We ran r²SCAN ΔSCF on r²SCAN+rVV10 geometries on an In atom (bonded to 2 C and Cl) of gaseous chlorodimethylindium (InMe2Cl) (isolated molecule) (remark: its lab check passed, but lacked some of these elements; its calibration, in a metal, may not carry over) and found that its core-level In 3d5/2 binding energy (from the vacuum level, calibrated to one measured line) is 451.48 eV.
We ran ωB97M-V//PBE0-D3(BJ) on gaseous MoCl4(NMe2) and found that its ground-state spin multiplicity is 2.
We ran RPBE on a single carbon adatom on a bare TiC(100) surface (remark: not checked against measurements) and found that its adsorption energy from the free atom (negative if bound) is -6.411 eV.
We ran rev-vdW-DF2 on atomic O surface species on the Al-terminated (100) face of RuAl and found that its net Bader charge on the adsorbate is -1.61 e, its work function change on adsorption (one adsorbate per 1.07 nm²) is 0.47 eV and its highest harmonic wavenumber of the adsorbate is 524 cm-1.
When CoCp(CO) adsorbed on Co/Si-terminated CoSi(100) is calculated with RPBE//rev-vdW-DF2 (remark: the same calculation in rev-vdW-DF2 missed its lab check; some starts fell apart, so it may be short-lived), the formation energy (against Co(s), CH4(g), H2O(g) and H2(g)) is 7.48 eV.
We ran r²SCAN ΔSCF on r²SCAN+rVV10 geometries on a Cl atom (in ClHSi; bonded to Si) of reacted SiH2Cl2 (split into ClH2Si (on Co and Si) and Cl (on Co and Si)) on CoSi2(111) (bare, Si-Co-Si termination) (coverage 0.91 per nm²) (remark: its lab check passed, but had no case like this; other products may be lower) and found that its core-level Cl 2p3/2 binding energy (from the Fermi level, calibrated to one measured line) is 199.13 eV.
We ran RPBE//rev-vdW-DF2 on SiH3I* → SiH3* + I* on Cu(111) (remark: the reactant is unbound in this method, so this means little) and found that its activation barrier from the adsorbed reactant is 0.08 eV.
When the reaction cyclo[CH(SiH3)CHCHCHCH]* → (Cp)* + SiH3* on Si/Ti-terminated C54-TiSi2(131) (axes a < b < c) is calculated with RPBE//rev-vdW-DF2, the activation barrier from the adsorbed reactant is 0.58 eV and the energy of the transition state relative to the gas-phase reactant is -0.08 eV.
When one CH4 molecule in BPSG oxide with atomic ratios B/Si = 3/14 and P/Si = 2/14 (simulation cell Si28B6P4O75) (at one cell's bottleneck, in a ring of 5 Si, 2 B and 7 O atoms, centred 1.98 Å from the nearest atom of the undisturbed glass, closest contact H to O 2.03 Å, at the transition state) is calculated with r²SCAN+rVV10 (remark: the glass is a bond-switching model; bonds of the glass change; counted from a lower form of the glass), the Bader charge of the molecule is 0.00 e, the longest bond length in the molecule is 1.087 Å, the largest displacement of an atom of the glass is 2.35 Å and the strain energy of the glass is 1.01 eV.
When W at the Σ19 (116)[1-10] symmetric tilt grain boundary in bcc Mo (substituting for Mo 3.8 Å from the boundary plane, one solute atom per 0.61 nm²) is calculated with DFT-r2SCAN (remark: this method missed its lab check), the segregation energy from a substitutional site in bulk Mo (negative if bound) is 0.00 eV.
We ran PBE0-D3(BJ)//ωB97X-D3(BJ) on gaseous CHCl3 (name: trichloromethane) and found that its vertical ionization energy is 11.06 eV and its adiabatic ionization energy is 10.89 eV.
We ran ωB97M-V//ωB97X-D3(BJ) on the product complex of the gas-phase silylation Cu(P(CH3)3)(acac) + SiH4 → Cu(P(CH3)3)(SiH3) + Hacac (singlet; Hacac: acetylacetone (enol), acac: acetylacetonate) (remark: not checked against measurements) and found that its enthalpy at 298 K relative to the separated reactants is 43.7 kJ/mol.
We ran HSE06 on r²SCAN geometries on an O atom (bonded to 2 Ga and 1 Zn; 3.54 Å from the defect) at interstitial H (charge -1; as H on metal; nearest metals Ga at 1.7 Å, Ga at 2.0 Å, Ga at 2.5 Å, Zn at 2.9 Å and Ga at 3.1 Å) in amorphous Ga-Zn oxide (Ga:Zn = 5:1) (remark: such values missed their lab check; a learned potential made the glass; usually not the lowest form at this charge) and found that its quadrupole coupling C_Q of ¹⁷O is 5.53 MHz.
When CH3CH2OH* → CH3CHOH* + H* on Rh(111) precovered with 6.0 Cl/nm² (1.01 nm² cell) is calculated with harmonic transition-state theory on r²SCAN+rVV10//rev-vdW-DF2 (remark: the same calculation in rev-vdW-DF2 missed its lab check on clean surfaces' barriers; any barrier to entering the layer is left out; the slab's lower magnetic state isn't used), the log10 of the reaction probability per collision from the gas (300 °C, if the layer doesn't block it) is -1.8.
When one H2 molecule in Si36F8O68 model of FSG (SiOF) containing 7 atom % F (at one cell's lowest site, centred 2.97 Å from the nearest atom of the undisturbed glass, closest contact H to F 2.82 Å) is calculated with r²SCAN on r²SCAN+rVV10 geometries (remark: not checked against measurements; the glass is a bond-switching model), the solution energy (from the free gas, negative if bound) is -0.04 eV.
When the gas-phase dissociation MoCl(OH) → MoCl + OH is calculated with r²SCAN-D4//ωB97X-D3(BJ) (remark: not checked against measurements), the bond dissociation energy at 0 K is 4.00 eV.
When CH3CH2CH2 on Si-terminated h-MoSi2(10-11) is calculated with RPBE//rev-vdW-DF2 (remark: the same calculation in rev-vdW-DF2 missed its lab check), the formation energy (against CH4(g) and H2(g)) is 2.07 eV.
We ran r²SCAN+rVV10 on rescaled r²SCAN geometries on the V_Al–Cl complex in PtAl2 (Fm-3m, #225) (Cl next to 4 Pt and 6 Al, including the vacancy's formation, Cl taken from Cl2 gas, removed Al referred to the pure element) (remark: not checked against measurements) and found that its solution energy (without zero-point energy) is 2.05 eV and its solution energy (with zero-point energy from r2SCAN) is 2.06 eV.
We ran ωB97M-V//ωB97X-D3(BJ) on the gas-phase dissociation Zr(OtBu)⁺ → Zr⁺ + OtBu (remark: not checked against measurements; an atom's spin-orbit lowering may be too small) and found that its dissociation energy at 0 K is 5.58 eV.
When a surface Ru atom (bonded to O and 9 Ru, and to Zr of the adsorbate; 1.2 Å below the adsorbate-free surface's top heavy atom) beside intact adsorbed Zr(NMe2)4 on Ru(0001) with one hcp-bound O atom per four top-layer Ru atoms (2×2 periodicity) (coverage 0.99 per nm²) is calculated with r²SCAN on r²SCAN+rVV10 geometries, the Bader charge of Ru (ground state) is 0.01 e and the Bader charge of Ru (with the core hole, counting its charge) is -0.28 e.
When a regular O atom (as a self-trapping site) near the interface of amorphous HfO2 on amorphous In3GaZn2O8 (6.2 Å into the amorphous HfO2 from interface 2, at a site bonded to 2 Hf) is calculated with DFT-HSE06 (remark: one site in one model; this method missed its lab check; includes rebonding), the mass-weighted displacement ΔQ between the charge states (+2/0) is 9.7 amu^½ Å.
We ran PBE0-D3(BJ)//ωB97X-D3(BJ) on the gas-phase dissociative ionization e⁻ + EtPO3H2 → CH3CHP(O)(OH)2⁺ (rearranged) + H + 2 e⁻ (parent molecule: ethylphosphonic acid) (remark: not checked against measurements) and found that its thermochemical threshold energy at 0 K is 10.50 eV.
When the Σ9 (114)[1-10] symmetric tilt grain boundary in fcc Ag is calculated with DFT-r2SCAN (remark: not checked against measurements), the work of cleaving the perfect crystal on the boundary's planes is 2.15 J/m².
We ran ωB97M-V//ωB97X-D3(BJ) on the process Si2H4(g) + e⁻ → Si2H3(g) + H⁺(g) + 2e⁻ (parent molecule: disilene) (remark: not checked against measurements) and found that its thermochemical threshold energy at 0 K is 16.73 eV.